In<sub>4</sub>AuAg<sub>3</sub>O<sub>8</sub> [R-3m] was studied in r2SCAN, where its AgInO<sub>2</sub>–AuInO<sub>2</sub> mixing energy (R-3m endmembers as reference) equals -10.94 meV atom⁻¹.